Calculated properties

Compound & Space group & Case & Theory & Mean outward shift of the defect site's first shell of neighbours [Å] & Largest shift of a host atom [Å] \\
\hline
HfMn4In & F-43m & neutral In vacancy, 24-atom cell & DFT-PBEsol & -0.036 & 0.112 \\
AuBa$_2$Ga$_3$Ge$_4$ & P$\bar{4}$m2, no. 115 & neutral Ga vacancy defect (5-fold site), supercell of 30 atoms & DFT (r2SCAN) & -0.016 & 0.093 \\